DFT results

KNb₃O₈ in Cmcm, no. 63, Cl dopant on an O site, site 8f at 0 0.43 0.56, in the growth that favours it most by r²SCAN with HSE06 band edges (remark: further charges may be stable) -> formation energy at the VBM for charge state +1 -2.40 eV, formation energy at the VBM for charge state 0 1.21 eV